First-principles data

| compound | space group | system | method | remark | result | measured |
|---|---|---|---|---|---|---|
| rhombohedral thallium metavanadate | R3m | - | LDA | doubtful: it includes the strain energy of another functional's geometry | E_f -1.9 eV atom⁻¹ | - |
| rhombohedral ScInN2 | R-3m | -0.75% uniaxial deformation along [0001] | LDA | - | cell volume per atom 12 Å³/atom | - |
| orthorhombic ZnGa2S2Se2 | Cmm2 | - | SevenNet-0+D3(BJ) (machine-learned potential) | - | cell volume per atom 22 Å³/atom | - |
| ZrBr4 | P2/c | -1.5% biaxial strain in the (001) plane | PET-OMat-S+D3(BJ) (machine-learned potential) | - | cell volume per atom 32 Å³/atom | - |
| orthorhombic MgZnSn4O10 | Amm2 | ε_biax = +1% in the (001) plane | GGA-PBEsol | doubtful | harmonic average of the effective mass of holes over crystal directions 1.619 m_0 | - |
| tetragonal potassium hydrogen fluoride | I4/mcm | ε_biax = +2.4% in the (110) plane | LDA | - | frequency of the lowest Γ-point optical mode (negative values denote imaginary frequencies) 104.6 cm⁻¹; mean high-frequency relative permittivity 2.001; mean long-wavelength refractive index 1.415 | unstrained KHF2 (I4/mcm): refractive index = 1.342 (single crystal, at 589 nm, along c) |
| cubic BaSrHf2O6 | Fm-3m | - | GW (G₀W₀@PBE) | - | calculated E_gap 5.2 eV | - |
| InGa4P5 | I-4 | on the lattice of InGa4As5 | GGA-PBE | - | calculated direct band gap 0.741 eV | - |
| rhombohedral phosphorus triiodide | R-3 | -1.5% strain along [1-100], no Poisson relaxation | MACE-MPA-0+D3(BJ) (machine-learned potential) | doubtful: it relaxed to a cell whose proportions differ from the given one's by over 8% | strain energy per atom 1.105 meV/atom; longitudinal stress in uniaxial tension (+) or compression (−) -0.739 GPa | - |
| rhombohedral Hf2Ti2NbN5 | R3m | - | TPSS | doubtful: it includes the strain energy of another functional's geometry | E_f -1.7 eV atom⁻¹ | - |
| rhombohedral InAlBi2 | R-3m | - | GGA-PBE | - | electronic DOS in a window of about ±0.2 eV centered on the Fermi energy 0.615 states/eV per atom; Fermi-surface average of vF 8.136 10⁵ m/s | - |
| TiSnS4 | P3m1 | - | PBE+D3(BJ) | - | me* 0.78 m_0 | - |
| orthorhombic HfRuNbN3 | Imm2 | external pressure of 16 GPa | GGA-PBE | - | electronic DOS in a window of about ±0.2 eV centered on the Fermi energy 0.309 states/eV per atom | - |
| Cu2ZnTiS4 | I-42m | - | r²SCAN | - | E_f -0.9 eV atom⁻¹ | - |
| hexagonal ZrNbN2 | P-6m2 | +3% uniaxial deformation along [11-20] | PET-OMat-S (machine-learned potential) | - | frequency of the lowest Γ-point optical mode (negative values denote imaginary frequencies) 146.6 cm⁻¹ | - |
| monoclinic Ge2Bi2Te5 | Cm | ε_biax = +3% in the (010) plane | optB88-vdW | - | cell volume per atom 37 Å³/atom | - |